CaCrF6 (R-3)
functional: r²SCANh
remark: the magnetic order is undecided
net magnetization: 0.25 Bohr magnetons per atom

orthorhombic GaInTe (#74)
functional: HSE06
computed energy band gap: 0.00 eV

tetragonal AuCdCuSiTe4 (#82)
functional: AMSET without the carriers' screening of phonons (r²SCAN's bands fitted to HSE06's, with spin-orbit coupling)
AMSET-calculated hole mobility μh at 600 K: 72 cm2/V·s
AMSET-calculated p-type power factor maximized over carrier concentration at 600 K: 21.9 μW/(cm K²)
p-type Seebeck coefficient S (10¹⁹ cm⁻³, 600 K, AMSET): 340 uV/K
peak p-type ZT at 600 K with an assumed lattice thermal conductivity: 0.78
μh (AMSET, 600 K, second-best axis): 66 cm2/V·s
Fröhlich scattering rate for holes in the pristine material at 600 K: 52.0 per ps

orthorhombic sodium orthovanadate (#31)
functional: r2SCAN
G: 17 GPa
E-modulus: 47 GPa

BiGa2Se4 (P4/nnc)
functional: r²SCAN+rVV10
bulk elastic modulus: 26 GPa

monoclinic Sn5Ga2La4 (#10)
functional: a learned potential, harmonic, on a structure that the potential relaxed and DFT didn't
MLIP-predicted lowest ω_opt(Γ) (< 0 if imaginary): 28 cm-1
ω_max(Γ) (MLIP, no LO-TO splitting): 231 cm-1
lowest vibrational wavenumber among modes that double the unit cell (machine-learned force field, negative when imaginary): 11 cm-1
largest imaginary phonon frequency from a machine-learning potential (given as negative, 0 if none): 0 cm-1
highest phonon frequency from a machine-learned interatomic potential: 232 cm-1
first moment of the normalised phonon DOS from a machine-learned potential: 112 cm-1

hexagonal ScBC (#194)
functional: r2SCAN
atomic volume: 9.0 A^3/atom

tetragonal Sc5GeTe4 (#87)
functional: the Boltzmann equation for a metal (r²SCAN, scaled by Ziman's formula, with PBEsol's spin-orbit correction)
r2SCAN Ziman electron-phonon resistivity at 77 K, SOC-corrected where applicable: 6.86 μΩ·cm